With DD-PBE0 on HSE06 geometries, we obtain for a complex of Hf-site La and Hf-site La in polar orthorhombic hafnium dioxide in Pca2$_{1}$, orthorhombic (charge -1, spin 1/2, about C1 symmetry, nucleus: Hf with 7 O at 2.03 to 2.23 Å, 2.23 Å from the atom with the most spin) (remark: this charge is never the stable one; the defect's images may have set the spin's place; the electron may be partly the host's own; the isotropic part lacks core polarization) an isotropic hyperfine coupling constant of ¹⁷⁷Hf of -8.18 MHz and a ¹⁷⁷Hf anisotropic hyperfine parameter b (A∥ = a + 2b) of 0.29 MHz.